First-principles data

TaNbO5 (space group Pm), +0.75% biaxial strain in the (001) plane | MACE-MPA-0 (machine-learned potential) | mean atomic volume 14.5 Å³/atom
TaSbO5 (space group Pm), +2.4% uniaxial strain along [010] | DFT (PBE) | mean atomic volume 14.4 Å³/atom
F6 Ga1 Li1 Pd1 (space group P-31c) | DFT (r2SCAN) | mean atomic volume 11.3 Å³/atom
C1 Fe6 Ga2 (space group P4/mmm), (100)-plane biaxial strain: -1.2% | PET-OMat-S (machine-learned potential) | mean atomic volume 11.1 Å³/atom
sulphotsumoite (Bi₃Te₂S), (0001)-plane biaxial strain: -1.6% | PBE+D3(BJ) | mean atomic volume 30.8 Å³/atom
Mo3 S3 Se3 Te2 W1 (space group Pm), (001)-plane biaxial strain: +3% | MACE-MPA-0+D3(BJ) (machine-learned potential) | mean atomic volume 21.6 Å³/atom
Ba1 O6 Sr1 Ti2 (space group I4mm) | MACE-MPA-0 (machine-learned potential) | mean atomic volume 12.9 Å³/atom
Ba1 O6 Sr1 Ti1 Zr1 (space group Pmm2), -0.75% [001] uniaxial strain | MACE-MPA-0 (machine-learned potential) | mean atomic volume 14.1 Å³/atom
In2 S1 Se1 (space group P-6m2), (0001)-plane biaxial strain: -1.6% | PBE+D3 | mean atomic volume 28.0 Å³/atom
Hg1 Se5 Te1 Zn5 (space group P3m1) | PET-OMat-S (machine-learned potential) | mean atomic volume 25.8 Å³/atom
Ga4PAs2Sb (space group Amm2) | PBE+D3(BJ) | mean atomic volume 23.6 Å³/atom
Al1 In3 N4 (space group Cm) | PET-OMat-S (machine-learned potential) | mean atomic volume 14.6 Å³/atom